PBE run on trigonal MgBaNa₂P₂O₈ in P3̄, #147, -1.5% biaxial strain in the (0001) plane finished: static dielectric constant = 10.3
PBE run on beta-Si₃N₄, +3.6% uniaxial strain along [1-100], other dimensions held finished: static dielectric constant = 8.4 [lab value: unstrained Si3N4 (β, P63/m): static permittivity = 7.9 (ceramic, 298 K)]
PBEsol run on tetragonal Zn₄TeSe₂S in P4̄2m, #111 (remark: doubtful) finished: static dielectric constant = 10.7
PBEsol run on orthorhombic TiGe₃O₈ in Immm, #71, on the lattice of SiGe3O8 finished: static dielectric constant = 21.5